With HSE, we obtain for In₃VO₆ (space group R3, #146) (opposite spins on successive (0001) layers) (remark: doubtful: the k-points may have missed a band edge, or a crossing of bands) a calculated band gap of 1.53 eV.